DFT results

amorphous Ga-Zn-O with Ga:Zn = 1:5, O atom (bonded to 4 Zn at 1.94 to 2.01 Å), quenched structure 5, no defects by r2SCAN with semicore states (remark: such values missed their lab check; a learned potential made the glass) => NQCC C_Q for ¹⁷O 3.28 MHz
a-InGaZnO (In:Ga:Zn = 1:2:1), O atom (bonded to 2 Ga and 1 Zn; 3.07 Å from the defect) at interstitial H (charge -1; as a hydroxyl; nearest metals Zn at 2.5 Å, Ga at 2.5 Å, Ga at 2.6 Å, Zn at 2.9 Å and Ga at 3.1 Å) by HSE06 on r2SCAN geometries (remark: such values missed their lab check; a learned potential made the glass; it may ionize in a larger cell; metals trap two of the electrons, and in HSE06 such forms are almost never as stable as charge +1; includes a lasting rearrangement of the glass) => NQCC C_Q for ¹⁷O 6.69 MHz